DFT results

Formula & Symmetry & System & Method & Remark & Ionization energy [eV] \\
\hline
ordered In0.8Ga0.2As0.8Sb0.2 (010) & Cm & 4.3 Å thick & PBEsol & - & 5.05 \\
F5Fr2OV (100) & I4mm & 12.7 Å thick & PBEsol & doubtful: the cell isn't fully relaxed & 7.47 \\
Ba3NF3 & P21/m & (010) surface, 10.0 Å film & LDA & - & 1.67 \\
AgAsIn2Se2 (100) & I-4m2 & 10.7 Å thick & HSE06 & - & 4.81 \\
CdPb2Se4Sn (11-20) & R3m & 6.3 Å thick & PBEsol & - & 4.54 \\
ordered Mg0.2Zn0.8Se0.8Te0.2 (010) & Cm & 8.2 Å thick & PBEsol & - & 5.68 \\
Mg2Si (010) & Pnma & 4.2 Å thick & r2SCAN & - & 3.22 \\
Se5Te (100) & C2 & 15.8 Å thick & PBEsol & - & 5.49 \\